First-principles data

formula & theory & remark & standard deviation over sites of the Fermi level, counted upwards from the conduction band minimum, at which the ion takes two electrons and parts into a neutral O vacancy and a distant ion (charge +1) [eV] \\
\hline
Cl on O's site in amorphous In-Ga-Zn oxide (In:Ga:Zn = 10:1:1) & HSE06 (relaxed in HSE06) & a learned potential made the glass; not checked against measurements; the sites that gave a value needn't be typical; some of the neutral vacancies are shallow in r2SCAN, and may ionise in a larger cell & 0.68 \\
Cl occupying the oxygen site in underdense a-InGaZnO4 (ρ = 5.24 g cm⁻³) & HSE06 (relaxed in HSE06) & a learned potential made the glass; not checked against measurements & 0.19 \\